Ca2Au3InAl4 (space group P-4m2) / r2SCAN / formation energy -0.61 eV/atom
SnRuSbO6 (space group P4_2nm) / r2SCAN / formation energy -1.51 eV/atom
NiTeO4 (space group Imma) / r2SCAN+U+rVV10 / formation energy -1.10 eV/atom
Mg2FeCoGe2 (space group Ibam) / r2SCAN / formation energy -0.17 eV/atom
YAg4Al8 (space group I4/mmm) / r2SCAN / formation energy -0.16 eV/atom
C14H18N2O5 (space group P-1) / r2SCAN+rVV10 / formation energy -0.36 eV/atom
PdAg2Zn3 (space group Cmmm) / r2SCAN / formation energy -0.21 eV/atom
Ba2ZnS2F2 (space group P-4m2) / r2SCAN / formation energy -2.72 eV/atom
RbCr2RhO8 (space group C2/m) / r2SCAN / formation energy -1.75 eV/atom
PbCd4O5 (space group I4/m) / r2SCAN / formation energy -1.18 eV/atom
Ca2OSe (space group P4/nmm) / r2SCAN / formation energy -2.70 eV/atom
Ce5Ir4 (space group Pnma) / r2SCAN / formation energy -0.78 eV/atom
Am2Ti2O7 (space group Cmc2_1) / r2SCAN / formation energy -3.36 eV/atom
Cs2EuI4 (space group I4/mmm) / r2SCAN+rVV10 / formation energy -1.79 eV/atom
CsAg2Sc3Te6 (space group C2/m) / r2SCAN+rVV10 / formation energy -1.14 eV/atom
Rh2MnGe (space group P4/mmm) / r2SCAN / formation energy -0.52 eV/atom